DFT results

Within Boltzmann equation in r²SCAN, Nd3GdAl4O12 [#6] (remark: without scattering by spins) is found to have a ratio of the lattice thermal conductivity in r2SCAN at 300 K in the best direction to that in the worst of 1.3, a lattice thermal conductivity in r2SCAN at 300 K in the worst direction of 5.69 W/(m K) and a mean lattice thermal conductivity at 300 K by the Boltzmann equation in r2SCAN of 6.76 W/(m K).
La3ZnCrS7 [#173] was studied in Boltzmann equation in r²SCAN (remark: without scattering by spins), where its ratio of the lattice thermal conductivity in r2SCAN at 300 K in the best direction to that in the worst equals 2.18, its lattice thermal conductivity in r2SCAN at 300 K in the worst direction equals 1.47 W/(m K) and its mean lattice thermal conductivity at 300 K by the Boltzmann equation in r2SCAN equals 2.04 W/(m K).